formula	symmetry	system	functional	remark	result
IrPtSi2	P21/m	-	GGA-PBEsol	-	density of states N(E) averaged over approximately EF ± 0.2 eV 0.130 states/eV per atom
SrCu2Sb2	P4/nmm	-	PBEsol+D3(BJ)	-	density of states N(E) averaged over approximately EF ± 0.2 eV 0.325 states/eV per atom
intermetallic CoCu(11-20) surface	P-6m2, hexagonal	d_slab = 7.4 Å	GGA-PBEsol	-	density of states N(E) averaged over approximately EF ± 0.2 eV 1.111 states/eV per atom; largest single-site spin moment (m_max) 1.789 μB
Ge5Si2C	P3m1, trigonal	-	GGA-PBE	-	density of states N(E) averaged over approximately EF ± 0.2 eV 0.066 states/eV per atom
hafnium zirconium nitride (HfZr2N3)	C2/m, monoclinic	(100) face, d_slab = 20.6 Å	GGA-PBEsol	-	density of states N(E) averaged over approximately EF ± 0.2 eV 0.337 states/eV per atom
Ca2CuO2Cl2	I4/mmm	(100) surface, 9.6 Å film	r²SCAN	-	density of states N(E) averaged over approximately EF ± 0.2 eV 0.147 states/eV per atom
zirconium copper silicide (ZrCuSi2)	P4/nmm, tetragonal	(100) face, d_slab = 7.4 Å	WC	-	density of states N(E) averaged over approximately EF ± 0.2 eV 0.547 states/eV per atom
intermetallic NiAgAl2(11-20) surface	R3m, rhombohedral	d_slab = 5.7 Å	r²SCAN	doubtful	density of states N(E) averaged over approximately EF ± 0.2 eV 0.576 states/eV per atom
intermetallic AuSn3(110) surface	P4/mmm, tetragonal	d_slab = 8.4 Å	DFT-LDA	-	density of states N(E) averaged over approximately EF ± 0.2 eV 0.674 states/eV per atom
cupric selenide(110) surface	F-43m, cubic	d_slab = 5.7 Å	PBE+D4	-	density of states N(E) averaged over approximately EF ± 0.2 eV 1.424 states/eV per atom
hafnium tantalum selenide (HfTaSe4)	P2/m, monoclinic	isolated sheet, number of layers: 2	r²SCAN+D3(BJ)-ATM	doubtful	density of states N(E) averaged over approximately EF ± 0.2 eV 0.379 states/eV per atom
yttrium palladium antimonide (YPd2Sb2)	P4/nmm, tetragonal	(100) face, d_slab = 6.7 Å	GGA-PBEsol	-	density of states N(E) averaged over approximately EF ± 0.2 eV 0.395 states/eV per atom
intermetallic FeGa	Pm-3m, cubic	-	GGA-PBEsol	-	density of states N(E) averaged over approximately EF ± 0.2 eV 1.154 states/eV per atom; average Fermi velocity 2.797 10⁵ m/s; spin polarization around the Fermi energy -73.99 %; largest single-site spin moment (m_max) 0.725 μB
TaNbC2	P-6m2	(11-20) surface, 9.1 Å film	RPBE	-	density of states N(E) averaged over approximately EF ± 0.2 eV 0.555 states/eV per atom
thorium cobalt silicide (ThCoSi3)	I4mm, tetragonal	(100) face, d_slab = 6.2 Å	r²SCAN	-	density of states N(E) averaged over approximately EF ± 0.2 eV 0.548 states/eV per atom
MgInAl2Si2	Pmn21	(100) surface, 6.0 Å film	DFT-LDA	-	density of states N(E) averaged over approximately EF ± 0.2 eV 0.253 states/eV per atom